Simulation summary

| compound | symmetry | case | functional | remark | result |
|---|---|---|---|---|---|
| surface step TiI₂* + H* ⟶ TiI* + HI* on Al₃Ti(110) terminated by Al | - | - | optB88-vdW//rev-vdW-DF2 | this method puts whole depositions too far uphill | reaction energy with each species adsorbed separately 2.00 eV |
| InGaZnO₄ in a low-density amorphous state at 4.75 g/cm³ | - | O atom (bonded to 1 In, 1 Ga and 2 Zn; 2.91 Å from the defect) at an O vacancy holding one H (charge +1; as H on metal; the missing O was bonded to 1 Ga and 2 Zn; nearest metals Ga at 1.8 Å, Zn at 2.1 Å, Zn at 2.8 Å, In at 3.1 Å and Ga at 3.7 Å) | HSE06 on r2SCAN geometries | such values missed their lab check; a learned potential made the glass | ¹⁷O C_Q 1.62 MHz |
| the reaction SiHCl* → SiH* + Cl* on Si-terminated C49-TiSi2(021) (axes a < c < b) | - | - | RPBE//rev-vdW-DF2 | - | energy barrier for the surface reaction from the adsorbed initial state 0.32 eV |
| amorphous mixed oxide of indium, gallium and zinc in the atomic proportions 2:2:1 | - | Zn atom (bonded to 4 O at 1.88 to 2.10 Å), non-defective cell, melt-quench realization 3 | HSE06 on r2SCAN geometries | such values missed their lab check; a learned potential made the glass | C_Q (e²qQ/h) of ⁶⁷Zn -21.5 MHz |
| free-standing (001) slab of polar orthorhombic (Pca21) HfO₂ with 6 cation layers | - | c-axis polarization, 26 Å² cell, 2 H₂O added to each surface, 1 H⁺ relocated from the positively poled to the negatively poled surface | PBEsol on r2SCAN+rVV10 geometries | not checked against measurements; rough, as the bare film leaves this phase | cumulative H₂O adsorption energy per cell on the initially bare film (negative if energetically favoured) -5.858 eV |
| gas-phase reaction Hf(NEt2)4 + H2S → Hf(NEt2)3(SH) + HNEt2 | - | - | PBE0-D3(BJ) | not checked against measurements | molar enthalpy of reaction, Δ_rH_m, at 298 K -52.0 kJ/mol; reaction entropy at 298 K and 1 bar 37 J/(mol K) |
| a shorted capacitor of polar (Pca21) HfO2 (001) between Co-ended CoSi2(001) electrodes | - | 8 cation planes thick, fluorite-type CoSi2 strained to fit the film, abrupt single-domain model, polarization counted from cubic fluorite | r2SCAN+rVV10 | not checked against measurements; the electrode is strained by up to 5.6% | zero-field out-of-plane polarisation of the structure at the film centre, referenced to the cubic fluorite phase 67.6 μC/cm²; electric displacement D at the film center 70.8 μC/cm²; out-of-plane strain at the film centre with respect to bulk constrained to the same in-plane lattice -0.5 % |
| Si | - | Cᵢ–Ga_Si pair, spin magnetic moments of 0 and 1 μB in charge states +1 and 0, respectively, metastable in charge state 0 | HSE | it has rearranged away from the named sites | mass-weighted displacement ΔQ between charge states +1 and 0 8.60 amu^½ Å; maximum atomic displacement between charge states +1 and 0 0.98 Å |
| near-interface Ge_Zn plus H in an a-Al₂O₃/a-InGaZn₄O₇ stack | - | distance from interface 1 into the amorphous InGaZn₄O₇: 2.3 Å | HSE | one site in one model; its depth differs with its charge | net spin magnetic moment in charge state +3 0.00 Bohr magnetons |
| gas-phase dissociative ionization e⁻ + AlMe3(C2H4) → AlMe3 + C2H4⁺ + 2 e⁻ | - | - | CCSD(T)//ωB97X-D3(BJ) | not checked against measurements | thermodynamic threshold (T = 0 K) 10.75 eV |
| OH-terminated amorphous SiO₂ (4.1 OH nm⁻²) | - | reaction O-H* + AlMe3 → O-AlMe2* + CH4 (AlMe3 = trimethylaluminium), 1.45 nm² surface unit cell | ωB97M-V//r2SCAN+rVV10 | r2SCAN+rVV10 missed its lab check on barriers; one patch of a glass that a learned potential made; the slab has a lower form | transition-state energy relative to the adsorbed state 0.37 eV; ΔETS (vs. separated reactants) -0.72 eV |
| Ru | P6₃/mmc | pair of oxygen interstitials, separated by 2.48 Å, 1 host atom adjacent to both, 4 Ru around each O, 96-site supercell | RPBE on rescaled r2SCAN geometries | not checked against measurements; the interaction reaches far, so further shells and periodic images may matter | binding energy (positive for attraction) 0.069 eV |